Compound	Symmetry	Functional	Result
tetragonal LaAgBiO	P4/nmm	DFT-r2SCAN	unscreened Drude plasma energy 4.14 eV; minimum unscreened plasma energy over polarizations 0.41 eV; lowest-energy plasmon 1.85 eV; width of the transparent region above the plasmon frequency 0.00 eV; fraction of incident sunlight absorbed by an opaque specimen 54 %; visible light transmittance of a 10 nm film 71 %
monoclinic C₁₀H₈Br₂N₂Pd	C2/c	r2SCAN+rVV10	energy above hull (E_hull) 240 meV atom⁻¹; cohesive energy 4.98 eV atom⁻¹; ρ 2.66 g/cc
monoclinic NaBa₂Cu₃S₅	C2/m	r2SCAN with spin–orbit coupling	valence-band spin splitting Δ_v 0.00 meV; linear spin-splitting coefficient for holes 0.00 eV Å; spin splitting of the conduction band 0.00 meV; SOC-induced spin-splitting parameter α (conduction band) 0.00 eV Å
monoclinic RbMoCl₆	Cm	r2SCAN+U+rVV10	hydrostatic pressure coefficient of the energy gap -52.5 meV/GPa; computed change in band gap per unit volumetric strain 0.68 eV; computed direct-gap volume deformation potential a_V 0.58 eV; logarithmic volume derivative of the magnetic moment 0.07; bulk modulus (K) 13.0 GPa